| Compound | Space group | System | Theory | Remark | Result |
|---|---|---|---|---|---|
| Ga2MnS3Te | P1 | titanium-on-gallium substitution (site 1 of 2), site fraction 1/10 | SOGGA | - | net spin moment of the cell 24 μB; largest spin moment on one atom 4.197 μB |
| LaK3Br6 (11-20) | R-3 | 8.2 Å thick film | hybrid DFT (HSE06) | - | calculated band gap 5.3 eV |
| V3Ti2C4 (001) | C2/m | 12.7 Å thick film | DFT (PBEsol) | - | surface energy 2.5 J/m² |
| MgV5Ru6 | Immm | (001) surface, 18.9 Å film | DFT (r2SCAN) | - | surface energy 2.8 J/m² |
| Li2MgSiSe4 | I-42m | - | hybrid DFT (HSE06) | - | calculated band gap 3.4 eV |
| Zn2AgY3Mg3 | P31m | neutral zinc antisite on the yttrium site, supercell size: 27 atoms | DFT (r2SCAN) | - | mean outward shift of the defect site's first shell of neighbours -0.063 Å; largest shift of a host atom 0.153 Å |
| V2Te3 | C2/m | - | BEEF-vdW | doubtful: it includes the strain energy of another functional's geometry | energy of formation -0.3 eV per atom |
| CuFe2Sc5 | Fmmm | neutral missing scandium atom (5-fold site), 32-atom supercell, elemental reference states | vdW-DF-C09 | doubtful: it includes the strain energy of another functional's geometry | defect formation energy 2.9 eV |
| Ca3NbN3 | Cmcm | O substituting for N (6-fold site), 1 in 12 | DFT (PBEsol) | doubtful | calculated widest gap near the Fermi level 0.411 eV |
| VNbO5 | Pnma | germanium-on-oxygen substitution (site 3 of 4), site fraction 1/20 | hybrid DFT (HSE06) | - | calculated widest gap near the Fermi level 1.361 eV; calculated gap between filled and empty levels 1.238 eV; net spin moment of the cell 2 μB |
| Cu9AuPd2 | P4/mmm | platinum-on-copper substitution (site 2 of 4), site fraction 1/36 | SevenNet-0 (machine-learned potential) | - | substitution energy -0.1 eV |
| WCoP2 (11-20) | P6_3/mmc | 6.5 Å thick film | PBEsol+DMFT | - | largest lasting moment of a d shell in the paramagnet 0.138 μB; largest instantaneous moment of a d shell 1.364 μB; mass enhancement of the quasiparticles 1.125 |
| ReMoTaSe6 | - | bromine-on-selenium substitution (next to 1 Mo and 2 Re) in a sheet, site fraction 1/18 | PBEsol+SOC | - | net spin moment of the cell 0.948 μB; largest spin moment on one atom 0.331 μB; largest orbital moment on one atom, in size 0.006 μB |
| InGa4As2Sb3 | Cm | neutral Ga-on-As antisite, 30-atom cell, from the pure elements | DFT (PBEsol) | doubtful | defect formation energy 1.2 eV |
| Au8SiGeO8 | P-4 | - | DFT (PBEsol) | - | longitudinal speed of sound in a polycrystal 3.012 km/s; transverse speed of sound in a polycrystal 0.896 km/s |
| HgK2Rb2P2 | R-3m | sulfur-on-phosphorus substitution, site fraction 1/8 | hybrid DFT (HSE06) | doubtful | net spin moment of the cell 1 μB |